At the optB88-vdW level, Ag₂Cd₂K₂SSe₃ (P1, #1) shows a cell volume per atom of 27.4 Å3/atom.
At the DFT (PBEsol) level, Ca2AgAuO4 (C2/m) (remark: doubtful) shows a CBM effective mass of 0.52 mₑ.